According to DFT-HSE06, Tl3La2US6 [C2/m] has a calculated bandgap of 1.5 eV. According to r²SCAN+rVV10, BeIn$_{2}$Se$_{4}$ [I$\bar{4}$2m] has a calculated bandgap of 1.5 eV. At the DFT-HSE06 level, C16H14N2O4 [P-1] shows a calculated bandgap of 3.5 eV. According to DFT-HSE06, C$_{10}$H$_{16}$Br$_{4}$Se [C2/c] has a calculated bandgap of 3.8 eV. According to DFT-HSE06, O$_{9}$P$_{3}$RbZn [R32] has a calculated bandgap of 6.9 eV. According to DFT-HSE06, ordered Rb$_{0.5}$K$_{0.5}$LiS [P4mm] has a calculated bandgap of 3.9 eV. At the DFT-HSE06 level, F$_{7}$Na$_{3}$Th [Cm] shows a calculated bandgap of 8.1 eV. At the r²SCAN+U level, Fe$_{3}$Li$_{4}$Mn$_{3}$O$_{16}$Te$_{2}$ [Cm] shows a calculated bandgap of 0.2 eV. According to DFT-r2SCAN, AgAl$_{6}$La [P4/mmm] has a calculated bandgap of 0.0 eV. At the DFT-HSE06 level, AuInSe2 [P42/m] shows a calculated bandgap of 3.0 eV. According to DFT-HSE06, K$_{2}$PaS$_{6}$U [P4/mmm] has a calculated bandgap of 1.7 eV. At the r²SCAN+rVV10 level, Cl$_{4}$LaRb [Pnma] shows a calculated bandgap of 4.2 eV. At the DFT-HSE06 level, HfZrTiNi2Pd2As4 [Pm] shows a calculated bandgap of 0.0 eV. At the r²SCAN+rVV10 level, AsCl$_{6}$CuRb$_{2}$ [Fm$\bar{3}$m] shows a calculated bandgap of 0.6 eV. According to DFT-HSE06, Bi$_{3}$InSe$_{8}$Sn$_{2}$ [C2/m] has a calculated bandgap of 0.7 eV. According to DFT-HSE06, BaLi$_{2}$S$_{7}$U$_{2}$ [I4/mmm] has a calculated bandgap of 2.0 eV.